Calculations on orthorhombic Al$_{4}$NP$_{3}$ [Amm2] (at 12 GPa) with GFN1-xTB (tight binding) yield a volume of 17.1 Å³ per atom.
With PBEsol+SOC, we obtain for delta-AuSn [P63/mmc] (+3% uniaxial strain along [1-100]) a lowest optical phonon at the zone centre (negative if imaginary) of 50.71 cm⁻¹.